AgI (F-43m)
functional: r2SCAN+rVV10
frequency of the lowest-lying optical mode: 104 1/cm
maximum zone-center phonon frequency with LO-TO splitting: 120 1/cm
ν(Ag) for oscillation in unison with its own images: 80 1/cm

In2S3 (I41/amd)
functional: r2SCAN+rVV10
frequency of the lowest-lying optical mode: 39 1/cm
maximum zone-center phonon frequency with LO-TO splitting: 372 1/cm

NaBiTe2 (R-3m)
functional: r2SCAN+rVV10
frequency of the lowest-lying optical mode: 65 1/cm
maximum zone-center phonon frequency with LO-TO splitting: 177 1/cm
ν(Na) for oscillation in unison with its own images: 129 1/cm

LaICl2 (P21/m)
functional: r2SCAN+rVV10
frequency of the lowest-lying optical mode: 71 1/cm
highest phonon frequency: 256 1/cm

CaPbTe2 (P4/mmm)
functional: r2SCAN+rVV10
frequency of the lowest-lying optical mode: 35 1/cm
maximum zone-center phonon frequency with LO-TO splitting: 176 1/cm

LiTe2Cl3 (C2/m)
functional: r2SCAN+D4
frequency of the lowest-lying optical mode: 26 1/cm
maximum zone-center phonon frequency with LO-TO splitting: 380 1/cm
total hyperbolic bandwidth: 250 1/cm
lowest IR-active phonon frequency: 26 1/cm

Bi(BF4)F2 (P21)
functional: r2SCAN+rVV10
frequency of the lowest-lying optical mode: 61 1/cm
maximum zone-center phonon frequency with LO-TO splitting: 1196 1/cm
total hyperbolic bandwidth: 489 1/cm
lowest IR-active phonon frequency: 61 1/cm

AcGaO3 (Cm)
functional: r2SCAN+rVV10
frequency of the lowest-lying optical mode: 113 1/cm
maximum zone-center phonon frequency with LO-TO splitting: 739 1/cm
total hyperbolic bandwidth: 421 1/cm
lowest IR-active phonon frequency: 121 1/cm